Computed values

Q: What does PBEsol give for neutral Pd_Ni (6-fold site) in PdNi₅Se₈ (palladium nickel selenide) in I4̄m2 (28-atom cell)?
A: The N(E) within ~0.4 eV of EF is 0.583 states/eV per atom.

Q: What does mTASK give for neutral V_Cs (6-fold site) in glaserite-type Cs₁.₅Na₀.₅MoO₄ (28-atom cell)?
A: The net spin magnetic moment per cell is 1.001 μB and the max. atomic spin moment ms is 0.263 μB.

Task: estimate the MS0 result for the (10-11) surface of Ti2Pd2Sn in R-3m (7.4 Å film).
Answer: calculated Eg 0.00 eV

Q: What does r²SCAN+rVV10 give for the (100) surface of BaCaZnP2 in Cmc21 (8.3 Å film)?
A: The calculated Eg is 1.10 eV.